First-principles data

MnV2SbO8 (Cmmm, no. 65) by r²SCAN+U → occupation n_3d per Mn atom 4.9, centre of gravity of the occupied Mn 3d states with respect to the top of the valence band -4.25 eV, occupation n_3d per V atom 2.9, centre of gravity of the occupied V 3d states with respect to the top of the valence band -3.51 eV, occupation n_5s per Sb atom 0.6, centre of gravity of the occupied Sb 5s states with respect to the top of the valence band -9.48 eV